We ran r2SCAN+rVV10 with HSE06 band edges on Mn$_{i}$ in α-germanium telluride [R3m, #160] (remark: further charges may be stable) and found that its (2+/+) defect level above the top of the valence band is 0.32 eV and its (2+/+) defect level below the bottom of the conduction band is 0.40 eV.

We ran r2SCAN with HSE06 band edges on V$_{Al}$ in AlSiP$_3$ [Pnma, #62] (remark: further charges may be stable) and found that its acceptor ionization energy (0/-) is 0.02 eV, its (0/-) defect level below the bottom of the conduction band is 0.85 eV, its (-/2-) defect level above the top of the valence band is 0.30 eV, its (-/2-) defect level below the bottom of the conduction band is 0.58 eV, its (2-/3-) defect level above the top of the valence band is 0.58 eV and its (2-/3-) defect level below the bottom of the conduction band is 0.29 eV.

We ran r2SCAN+rVV10 with HSE06 band edges on V$_{Br}$ in Nb$_3$SBr$_7$ [P3m1, #156] (Wyckoff position 3d (0.5, 0.5, 0.23)) (remark: further charges may be stable) and found that its (+/-) defect level above the top of the valence band is 1.34 eV and its (+/-) defect level below the bottom of the conduction band is 0.27 eV.

We ran DD-RSH-CAM on H$_{i}$ in olivine-type Ca$_2$SiSe$_4$ and found that its (+/-) defect level above the top of the valence band is 2.47 eV and its (+/-) defect level below the bottom of the conduction band is 1.74 eV.

When Cu$_{Cd}$ in stannite-type copper cadmium tin sulfide is calculated with r2SCAN with HSE06 band edges, the acceptor ionization energy (0/-) is 0.12 eV and the (0/-) defect level below the bottom of the conduction band is 0.95 eV.

We ran r2SCAN+rVV10 with HSE06 band edges on As on Te's site in alpha-As2Te3 [C2/m] (site 4i at 0.28 0 0.34) and found that its acceptor ionization energy (0/-) is 0.00 eV and its (0/-) defect level below the bottom of the conduction band is 0.76 eV.

When W$_{Pa}$ in RbPaS$_3$ [Pm$\bar{3}$m, #221] is calculated with r2SCAN+rVV10 with HSE06 band edges, the (+/0) defect level above the top of the valence band is 0.77 eV, the donor ionization energy (+/0) is 1.35 eV, the acceptor ionization energy (0/-) is 0.90 eV, the (0/-) defect level below the bottom of the conduction band is 1.23 eV, the (-/2-) defect level above the top of the valence band is 1.12 eV and the (-/2-) defect level below the bottom of the conduction band is 1.00 eV.

When F$_{O}$ in ABW-type RbAlSiO$_4$ (4a (0.01, 0.41, 0.52)) is calculated with HSE06, the (+/-) defect level above the top of the valence band is 5.17 eV and the (+/-) defect level below the bottom of the conduction band is 1.08 eV.